Computed values

We ran r2SCAN on Mn$_{2}$Si (space group C2/m, #12) and found that its volume is 13 Å³/atom.
We ran r2SCAN on SrPdTe (space group P2$_{1}$3, #198) and found that its volume is 28 Å³/atom.
When BaYThSnNS (space group P4/nmm, #129) is calculated with r2SCAN+rVV10, the volume is 27 Å³/atom.
When Ba$_{8}$O(O$_{2}$)$_{7}$ (space group C2/m, #12) is calculated with HSE06, the volume is 17 Å³/atom.
When Hf9C8O2 (space group R-3m) is calculated with r2SCAN+rVV10, the volume is 12 Å³/atom.
When Pt10As3Te17 (space group P-1) is calculated with r2SCAN, the volume is 25 Å³/atom.
We ran HSE06 on AgMg$_{2}$GaSe$_{4}$ (space group Pmn2$_{1}$, #31) and found that its volume is 26 Å³/atom.
We ran r2SCAN on Re3ON (space group P-3m1) and found that its volume is 12 Å³/atom.
We ran r2SCAN+rVV10 on K$_{8}$Hg$_{3}$CdTe$_{4}$ (space group Pm$\bar{3}$m, #221) and found that its volume is 35 Å³/atom.
When CuGa$_{7}$Ti$_{8}$O$_{28}$ (space group P1, #1) is calculated with HSE06, the volume is 13 Å³/atom.
We ran r2SCAN+rVV10 on Sr2AlSi2O6N (space group P-421m) and found that its volume is 13 Å³/atom.
We ran HSE06+D3 on In$_{3}$P$_{3}$Se$_{4}$S$_{8}$ (space group C2, #5) and found that its volume is 24 Å³/atom.
When La23EuCu23ZnBi32 (space group P1) is calculated with r2SCAN+rVV10, the volume is 25 Å³/atom.
When Cs$_{3}$InI$_{4}$ (space group Im$\bar{3}$m, #229) is calculated with r2SCAN+rVV10, the volume is 44 Å³/atom.
When Ba$_{13}$B$_{66}$ (space group Amm2, #38) is calculated with r2SCAN+rVV10, the volume is 12 Å³/atom.
When Al$_{3}$VO$_{6}$ (space group P2/c, #13) is calculated with r2SCAN+U, the volume is 9 Å³/atom.